Simulation summary

AM05 gives Y6C2NO3 in C2/m (remark: doubtful: it includes the strain energy of another functional's geometry) a ΔH_mix relative to Y₂NO (R3̄m) and Y₂CO (R3̄m) of -32.19 meV per atom.